DFT results

With LAK, we obtain for a neutral Sn vacancy (V_Sn) (site 1 of 2) in Sn3N4 (tritin tetranitride) (P31c) (supercell size: 28 atoms) a calculated widest gap near the Fermi level of 0.589 eV and a calculated gap between filled and empty levels of 0.000 eV. Experimentally, undoped Sn3N4 (γ, spinel, Fd-3m) has a band gap of 1.55 eV.

With PET-OMat-S (machine-learned potential), we obtain for a neutral S-on-Te antisite defect (S_Te) (site 2 of 3) in Mg2Zn4S3Te3 (P3m1) (36 atoms per supercell, pure elements as reference) a formation energy of -0.76 eV.

With DFT-PBEsol, we obtain for a Ru atom occupying a Co lattice site (Ru_Co) (site 6 of 10) in FeCo5 (Cm) (doped with 10% ruthenium) (remark: doubtful: the cell may not be fully relaxed) a change in volume per atom of 2.408 %.

With PBE+D3, we obtain for a (111) film of Al (about 12 Å thick, with Cu for the outermost Al) a calculated band gap of 0.00 eV.

Calculations on WReS4 (Cm) with optB88-vdW yield a volume of 18.3 Å³/atom.

With DFT-PBEsol, we obtain for the (110) Ni2ZnCu surface (Fm-3m) (6.0 Å slab) a work function of 4.96 eV.

With DFT (r2SCAN), we obtain for the (001) B20 manganese silicide surface (6.7 Å slab) (remark: doubtful) a work function of 4.45 eV.

Calculations on a Ti atom occupying a Fe lattice site (Ti_Fe) in rhombohedral bismuth iron oxide (sublattice concentration 1/6) with DFT (r2SCAN) yield a lattice constant a of 5.598 Å, a lattice constant c of 13.87 Å, a mean distance from the doped site to its 6 nearest neighbours of 1.991 Å and a change in volume per atom of 0.749 %.

Calculations on a neutral Pt vacancy (V_Pt) in FePt2Ni (P4/mmm) (supercell size: 32 atoms) with DFT-PBEsol yield a density of states within about 0.4 eV of the Fermi level of 0.912 states/eV per atom, a spin polarisation near the Fermi level of -41.17 %, a net spin moment of the cell of 37.19 μB and a largest spin moment on one atom of 3.168 μB.

Calculations on a (001) thin film of Sc2SnO5 (slab thickness of about 10 Å, surface indexed in the ordered cell) with DFT-PBEsol yield a lattice constant a of 3.924 Å, a lattice constant b of 10.41 Å, a mean distance to the nearest neighbour of 1.988 Å and a height between the outermost atoms of 8.459 Å.

With DFT-PBE, we obtain for an In atom occupying a Ga lattice site (In_Ga) in ordered Ga0.5Al0.5P (P3m1) (sublattice concentration 1/9) a lattice constant a of 3.903 Å, a lattice constant c of 6.410 Å, a mean distance from the doped site to its 4 nearest neighbours of 2.533 Å and a change in volume per atom of 1.319 %.

Calculations on the (10-10) Ti2CN surface (R-3m) (5.2 Å slab) with DFT (LDA) yield a density of states within about 0.2 eV of the Fermi level of 0.644 states/eV per atom.